Ti5Sb2S3 (space group R-3m), no spin by PBE → V/N 17.3 Å^3/atom
K2PtTe2 (space group Immm) by PBE → V/N 33.7 Å^3/atom